Calculations on Rb₄IrSbCl₁₂ (P4/mmm) with r2SCAN+rVV10 yield a magnetic moment of 0.0 μB/atom.

With DFT (r2SCAN), we obtain for Mn₃CoP₄ (Pm) a magnetic moment of 0.0 μB/atom.

With r2SCAN+U, we obtain for Mn3O2F4 (P-1) a magnetic moment of 1.4 μB/atom.

Calculations on La₃Cr₂AmV₂O₁₂ (P2) with r2SCAN+U yield a magnetic moment of 0.0 μB/atom.